{"formula": "TaNb2ReS8", "sg": "No. 187", "xc": "r2SCAN+D3(BJ)", "volume per atom [Å^3/atom]": 19.0}